First-principles data

Within MS2, Ga substituting for Al in NaAlSi [P4/nmm] (under +0.75% of biaxial strain in the (001) plane, 1 in 8) (remark: doubtful: it includes the strain energy of another functional's geometry) is found to have an energy of substitution of 0.37 eV.
A substitutional O impurity at the N site in wurtzite BN (1 of 18 replaced) was studied in MACE-MPA-0 (machine-learned potential), where its energy of substitution equals -0.56 eV.
Within LDA, Fe substituting for Mo (next to 6 Se) in Mo2SSe3 [P3m1] (1 in 8) (remark: doubtful: it includes the strain energy of another functional's geometry) is found to have an energy of substitution of 2.35 eV.
Within PBEsol, a substitutional Pt impurity at the Hf site in a sheet of HfSe2 (1 of 12 replaced) (remark: doubtful) is found to have an energy of substitution of 3.52 eV.
A substitutional Sb impurity at the Si site in Ca2Mg3Si [R-3m] (1 of 4 replaced) was studied in SevenNet-0 (machine-learned potential), where its energy of substitution equals -1.26 eV.
Within PET-OMat-S (machine-learned potential), Ba substituting for Sr in SrB4S7 [Pmn21] (1 in 4) is found to have an energy of substitution of -0.22 eV.
A substitutional Fe impurity at the Ga site in In2GaP2Sb [P3m1] (1 of 4 replaced) was studied in PBEsol (remark: doubtful), where its energy of substitution equals 1.34 eV.
Within revPBE+D3(BJ), a substitutional Te impurity at the As site (next to 2 Al and 2 Ga) in Ga2AlAs3 [Imm2] (1 of 15 replaced) (remark: doubtful: it includes the strain energy of another functional's geometry) is found to have an energy of substitution of 0.90 eV.
Within PBEsol, a substitutional Sc impurity at the Al site (site 2 of 6) in GaAl3N4 [Pm] (1 of 12 replaced) is found to have an energy of substitution of 0.13 eV.
A substitutional Sn impurity at the Sb site (next to 1 Al and 3 Ga) in GaAl2Sb3 [P3m1] (1 of 12 replaced) was studied in PET-OMat-S (machine-learned potential), where its energy of substitution equals 0.58 eV.
Within MACE-MPA-0+D3(BJ) (machine-learned potential), a substitutional Hg impurity at the Ga site (site 2 of 4) in Ga4SeS3 [P1] (1 of 16 replaced) is found to have an energy of substitution of 1.36 eV.
Within PBE+D3(BJ), a substitutional S impurity at the Br site in CuBrI [P-4m2] (1 of 8 replaced) is found to have an energy of substitution of 1.31 eV.